DFT results

Al3Hf [I4/mmm], isolated [001] wire in vacuum, 0.77 nm in diameter,, D022 structure, 24 atoms per repeat, as Al18Hf6 | PBEsol on rescaled r²SCAN geometries (remark: this method missed its lab check on elements' work functions; partly reconstructed from the ideal cut) | work function: 3.78 eV
oxygen-vacancy–selenium complex near the interface of an amorphous Al2O3 film on amorphous InGaZnO4, 0.2 Å into the amorphous InGaZnO4 from interface 1 | r2SCAN (remark: one site in one model; the glass itself may hold the carrier; its depth differs with its charge; the same calculation in HSE06 missed its lab check) | (+2/0) charge transition level above the VBM of amorphous InGaZnO4: 1.45 eV
In-Ga-Zn oxide (amorphous, 1:4:1 metal atomic ratio), O atom (neighbours Ga at 1.87 Å (which has 4 O), Ga at 1.92 Å (4 O), Ga at 2.12 Å (5 O); 3.95 Å from the defect) at an O vacancy (charge +2; the missing O was bonded to 1 In and 2 Ga; nearest metals Ga at 2.4 Å, In at 2.5 Å, Ga at 2.9 Å, Ga at 2.9 Å and Ga at 3.3 Å) | r²SCAN with a full core hole (remark: such values missed their lab check; a learned potential made the glass) | O K-edge XANES onset shift (same atom, with defect minus without): -0.69 eV | O K-edge XAS spectral centroid relative to that of the same atom in the absence of the defect: -0.26 eV
gas-phase dissociative ionization e⁻ + YH(tBu)2 → YH(tBu)⁺ + tBu + 2 e⁻ | PBE0-D3(BJ)//ωB97X-D3(BJ) (remark: not checked against measurements) | 0 K thermochemical limit for the reaction: 7.73 eV